* alpha-cristobalite SiO$_2$ (101) surface, single silanol coverage 4.9 /nm², reaction O-Hf(NEtMe)3* + H2O + H2O → O-Hf(NEtMe)2(OH)* + HNEtMe + H2O (co-reactant's ligand exchange; following O-H* + Hf(NEtMe)4 → O-Hf(NEtMe)3* + HNEtMe; the grafted Hf is bonded to one O and one OH of the surface), 1.63 nm² cell: ωB97M-V//r²SCAN+rVV10 (remark: not checked against measurements) adsorption energy of both molecules together, before reaction, negative if bound -1.21 eV, reaction energy ΔE, separated reactants → separated products -0.37 eV, best-site reaction energy including product desorption, from separated reactants to separated products (best of the sites found) -0.58 eV, reaction energy excluding product desorption (separated reactants to adsorbed products) -1.48 eV, total desorption energy for the two gaseous byproducts 1.11 eV